Simulation summary

Within PBE, Cu2Ir4B3 (Amm2) is found to have a bulk modulus K of 244 GPa.
ordered VGa2.5Al0.5 (P4/mmm) was studied in r2SCAN, where its bulk modulus K equals 131 GPa.
HgAs2O6 (P-31m) was studied in r2SCAN+rVV10, where its bulk modulus K equals 153 GPa.
chalcopyrite BeCN2 was studied in r2SCAN, where its bulk modulus K equals 332 GPa.
ZnAu2LaSi (I4mm) was studied in r2SCAN, where its bulk modulus K equals 106 GPa.
Within r2SCAN+rVV10, SnGaCuSe4 (I-4) is found to have a bulk modulus K of 43 GPa.
AlCrSi (P4/mmm) was studied in r2SCAN, where its bulk modulus K equals 161 GPa.
Within r2SCAN+rVV10, lanarkite-type MoPb2O5 is found to have a bulk modulus K of 40 GPa.
NbCsO3 (P4mm) was studied in r2SCAN+rVV10, where its bulk modulus K equals 74 GPa.
Within r2SCAN, Ga2Au4MgSc2 (Amm2) is found to have a bulk modulus K of 103 GPa.
Within r2SCAN+rVV10, Nb3RbO2N4 (Cmcm) is found to have a bulk modulus K of 82 GPa.
Within r2SCAN, Be6Ir3Os4Re2 (I4/mmm) is found to have a bulk modulus K of 288 GPa.